Calculations on the reaction HfCl4 → HfCl3* + Cl* at a full inhibitor layer of ethanol (bound by EtOH → C2H5O* + ½ H2; 4.2 per nm²), less one molecule per cell, on bare Pt(111) (1.67 nm² cell, gas at 10 Pa) with transition-state theory on r2SCAN+rVV10 (remark: not checked against measurements; a lower path may exist; from a constrained structure, not a true saddle; the inhibitors move aside, over an unknown barrier; with estimated vibrations) yield an Arrhenius activation energy of the reaction from the adsorbed state at 250 °C of 0.60 eV, a log10 of the attempt frequency for reaction from the adsorbed state in s⁻¹ at 250 °C of 13.1, a log10 of the rate constant from the adsorbed state in s⁻¹ at 250 °C of 7.4, a log10 of the reverse rate constant in s⁻¹ at 250 °C of 11.8 and a log₁₀ of the forward reaction rate per surface site (s⁻¹) at 250 °C, back reaction ignored of 4.1.
Calculations on an unsupported (100) thin film of brookite-phase TiO2 with 6 cation layers (indexed in a 9.2 × 5.4 × 5.1 Å basis, double-sided H2O adsorption, 4 per side per 28 Å² cell) with one-shot HSE06 on r2SCAN+rVV10 orbitals and geometries (remark: not checked against measurements; these methods wrongly put other TiO2 phases below rutile) yield an energy above the bulk rutile polymorph (P42/mnm) plus free H2O at 0 K of -254.7 meV per cation and a bulk energy difference ΔE (parent crystal minus P42/mnm rutile) of -42.7 meV per cation.
With PBE0-D3(BJ), we obtain for the gas-phase reaction Zn(dmap)2 + H2O → Zn(OH)(dmap) + Hdmap (dmap: 1-dimethylamino-2-propoxo) (remark: not checked against measurements; the saddle lies below the separated products; the reactants first form a complex; the barrier from the reactants' complex may be much higher) a single-step enthalpy of the transition state relative to separated reactants at 298 K of -30.2 kJ/mol and an activation entropy at 298 K and 1 bar for a single step, relative to separated reactants of -159 J/(mol K).
Calculations on amorphous Ga2O3 containing an H_i defect (q = -1, H–Ga = 1.55 Å, nearest O at 2.28 Å from H) with r2SCAN (remark: a learned potential made the glass; this method's wavenumbers just missed their lab check) yield a highest harmonic vibrational frequency of H of 2029 cm-1 and a H Bader charge of -0.45 e.
With HSE06 on r2SCAN geometries, we obtain for an O atom (bonded to 3 In and 1 Zn; 3.86 Å from the defect) at interstitial H (charge +1; as a hydroxyl; nearest metals In at 2.6 Å, In at 2.7 Å, In at 2.7 Å, Ga at 2.9 Å and In at 3.0 Å) in amorphous indium gallium zinc oxide with an atomic ratio of In:Ga:Zn = 10:1:1 (remark: such values missed their lab check; a learned potential made the glass) a ¹⁷O QCC (C_Q) of -2.12 MHz.
With r2SCAN+SOC + Boltzmann transport with a constant mean free path, we obtain for GeP3 in R-3m (geometry optimized at the r²SCAN level) (remark: the same calculation in r2SCAN missed its lab check) an ordinary low-field Hall coefficient RH for B ∥ a at 295 K (negative for electrons) of -2.19 ×10⁻¹⁰ m³/C, a normal Hall coefficient at 295 K in a weak magnetic field parallel to c (negative for n-type conduction) of -2.29 ×10⁻¹⁰ m³/C and a low-field ordinary Hall constant at 295 K, averaged over field directions (positive if hole-like) of -2.22 ×10⁻¹⁰ m³/C.
With B2GP-PLYP-D3(BJ)//ωB97X-D3(BJ), we obtain for gaseous MnCl2 (name: manganese dichloride) (remark: not checked against measurements; spin-contaminated) an adiabatic ionization energy of 10.96 eV, a vertical electron affinity of 1.25 eV, an electron affinity E(optimized neutral) − E(optimized anion) of 1.28 eV and a vertical photodetachment energy of the anion of 1.30 eV.
Calculations on the deprotonation of [SiF3(OH)(H2O)] to [SiF3(OH)2]⁻ and H⁺ in aqueous solution with DLPNO-CCSD(T)/CBS//B3LYP-D4 plus ωB97M-V/SMD solvation with no outer waters and a literature proton hydration energy (remark: the same calculation in ωB97M-V/SMD missed its lab check; the method's mean absolute error on like measurements is 4.4 log units) yield a −log Ka at 25 °C of -1.7.
With r2SCAN with half a core hole, we obtain for an O atom (neighbours Ga at 1.86 Å (which has 4 O), Zn at 1.97 Å (3 O), In at 2.06 Å (5 O); 2.23 Å from the defect) at an O vacancy (charge 0; the missing O was bonded to 2 Ga and 1 Zn; nearest metals In at 2.1 Å, Zn at 2.1 Å, Ga at 2.2 Å, Ga at 2.9 Å and In at 3.2 Å) in amorphous InGaZnO4 (a-InGaZnO4) (broadened by 1 eV, energy scale aligned to the experimental peak of ZnO) (remark: not checked against measurements; a learned potential made the glass) a maximum cross-section σ_max of the 1st of 3 O K-edge absorption peaks of 0.84 Mb, a maximum cross-section σ_max of O K-edge absorption peak 2 of 3 of 1.34 Mb and an absolute height of the 3rd of 3 oxygen K-edge absorption peaks of 0.38 Mb.
With r2SCAN with semicore states, we obtain for an O atom (bonded to 1 In and 3 Zn at 1.96 to 2.17 Å) in amorphous In-Zn oxide (In:Zn = 1:1) (defect-free, quenched sample 2) (remark: such values missed their lab check; a learned potential made the glass; the sign means little, as η is near 1) a ¹⁷O QCC (C_Q) of 2.14 MHz.
Calculations on the aqueous cleavage of the Si-Si bond of Si(BH3⁻)(SiH3)(OH)-SiH3 (a cluster model of silicon with boron) by water (extra explicit H2O: 3, medium: pure water, mechanism: direct with no adduct) with r2SCAN-D4/SMD//B3LYP-D4 (remark: this method missed its lab check; in ωB97M-V/SMD it lies below a neighboring minimum, so is no barrier from that side) yield a Gibbs free energy of TS2 (2 H transfers) relative to the separated reactants at 25 °C of 76.7 kJ/mol.
With PBEsol on r2SCAN geometries, we obtain for interstitial F at the coherent twin boundary on (112) in Mo in Im-3m (remark: not checked against measurements; may not be converged with the cell's size) a minimum segregation energy over the fault sites (E_seg < 0 when bound) of -1.259 eV.
Calculations on a V_O-V_Zr pair in monoclinic ZrO2 in P21/c (charge -1, spin 1/2, on the O site with 3 Zr at a mean 2.09 Å, about C1 symmetry, nucleus: O with 2 Zr at 2.15 to 2.22 Å, with the most spin) with r2SCAN on HSE06 geometries (remark: this charge is never the stable one) yield a ¹⁷O quadrupole coupling constant of -14.5 MHz and a spin density integrated over the atom's Voronoi cell of 0.849 electrons.
With ωB97M-V//ωB97X-D3(BJ), we obtain for the gas-phase dissociation Fe(O2CH) → Fe + O2CH (remark: not checked against measurements; a ground state's spin is unsure) a bond dissociation energy at 0 K of 3.60 eV.
Calculations on an O vacancy in a stack of monoclinic HfO2(010) between TiN(001) electrodes with 3.7 more O per nm² (2.0 Å from the electrode's outer plane at interface 1, at a site bonded to 2 Hf + 1 Ti, 9.4×10¹³ per cm²) with LAK (remark: one site in one model; only metastable here) yield a number of electrons the electrode gains from the defect, from Bader analysis of 0.96.
Calculations on the gas-phase dissociative electron attachment e⁻ + SiMe(NHMe) → SiMe⁻ + NHMe with PBE0-D3(BJ)//ωB97X-D3(BJ) (remark: not checked against measurements) yield a thermodynamic threshold (T = 0 K) of 3.25 eV.